Simulation summary

formula; case; method; remark; BE(Cu 2p3/2) relative to the Fermi edge with single-line experimental calibration [eV]; Cu 2p3/2 relative binding energy (substrate line set to zero) [eV]
bare Cu(111); "surface Cu atom (bonded to 9 Cu, and to Br and Ge of the adsorbate; level with the adsorbate-free surface's top heavy atom; one of 2 alike) beside reacted GeBr4 (split into Br2Ge (on Cu) and 2 × Br (on Cu)), coverage 1.14 per nm²"; PBEsol ΔSCF on r²SCAN+rVV10 geometries; "its lab check passed, but had no case like this; other products may be lower"; 932.83; 0.02